Computed values

Formula & System & Theory & Remark & Result \\
\hline
CHC-covered Si-terminated CoSi$_{2}$(111) & surface cell area 1.12 nm² & rev-vdW-DF2 & not checked against measurements; the surface itself rearranges; lies above a mixture of thinner and denser layers in rev-vdW-DF2 & mean formation energy per adsorbate (10.8 per nm², against CH4(g) and H2(g)) 3.84 eV \\
adsorbed C$_{2}$H$_{5}$ on the (10$\bar{1}$1) surface of ruthenium & surface cell area 0.93 nm² & optB88-vdW//rev-vdW-DF2 & - & mean formation energy per adsorbate (1.1 per nm², against CH4(g) and H2(g)) 0.61 eV; mean formation energy per adsorbate (2.2 per nm², against CH4(g) and H2(g)) 0.67 eV; mean formation energy per adsorbate (3.2 per nm², against CH4(g) and H2(g)) 0.69 eV; mean formation energy per adsorbate (4.3 per nm², against CH4(g) and H2(g)) 0.77 eV; mean formation energy per adsorbate (5.4 per nm², against CH4(g) and H2(g)) 0.87 eV; mean formation energy per adsorbate (6.5 per nm², against CH4(g) and H2(g)) 0.96 eV \\
adsorbed CHC on the (111) surface of molybdenum & surface cell area 1.2 nm² & r²SCAN+rVV10//rev-vdW-DF2 & - & mean formation energy per adsorbate (10.0 per nm², against CH4(g) and H2(g)) 2.59 eV \\
adlayer of MoCp on Mo/Si-terminated tetragonal MoSi2(110) & surface cell area 1.61 nm² & optB88-vdW//rev-vdW-DF2 & not checked against measurements; lies above a mixture of thinner and denser layers in rev-vdW-DF2 & mean formation energy per adsorbate (1.2 per nm², against Mo(s), CH4(g) and H2(g)) 4.71 eV; mean formation energy per adsorbate (3.1 per nm², against Mo(s), CH4(g) and H2(g)) 4.89 eV \\